Q: What does transition-state theory on rev-vdW-DF2//r2SCAN+rVV10 give for the etch step (*O)SiF3 + H(g) → *O• + SiHF3(g) (H• breaking the last Si-O back bond, from the Si side; once the site has reacted with 2 HF) on a-SiO<sub>2</sub> surface, F surface density 4.1 nm⁻² (1.45 nm² cell, Si site starting with 1.56, 1.57 and 1.57 Å bonds to F and one 1.60 Å bond to O) (remark: r2SCAN+rVV10 missed its lab check on barriers; one patch of a glass that a learned potential made; one site of one small amorphous model; other bonds change too; semilocal DFT tends to lower or remove radicals' barriers; the products lie above the transition state; the surface is metastable, as it has a lower form)?
A: The common logarithm of the reaction frequency per free site in s⁻¹ at 25 °C, gas supplied at 1 Torr is -24.4, the common logarithm of the reaction frequency per free site in s⁻¹ at 250 °C, gas supplied at 1 Torr is -11.7 and the common logarithm of the reaction frequency per free site in s⁻¹ at 600 °C, gas supplied at 1 Torr is -5.0.

Task: estimate the PBEsol on r2SCAN geometries result for beryllium diffusing by the vacancy mechanism in trinickel silicide (#221) (on the Ni sublattice, in a pair with one Ni vacancy) (remark: the same calculation in r2SCAN missed its lab check; an upper bound).
Answer: diffusion activation energy at constant vacancy concentration 1.04 eV

Q: What does r²SCAN give for the 11 O atoms (those within 4 Å of the defect) at an O vacancy (charge +2; the missing O was bonded to 3 In; nearest metals In at 2.3 Å, In at 2.4 Å, In at 3.3 Å, In at 3.4 Å and In at 4.0 Å) in In<sub>2</sub>O<sub>3</sub> with an amorphous structure (remark: not checked against measurements; a learned potential made the glass; includes a lasting rearrangement of the glass; without the cell's charged background, about 0.2 eV higher per unit of positive charge)?
A: The mean initial-state O 1s core-level shift (CLS) in binding energy vs. the same atoms without the defect is 0.03 eV.

Task: estimate the RPBE//r2SCAN+rVV10 result for the reaction H* + H* → H2(g) (recombinative desorption) at two bonded surface atoms (B-H and N-H) on otherwise clean GaN(10-10) (1.32 nm² cell) (remark: r2SCAN+rVV10 missed its lab check on barriers).
Answer: forward activation energy 2.00 eV and E<sub>a</sub>,rev (from adsorbed products) 1.48 eV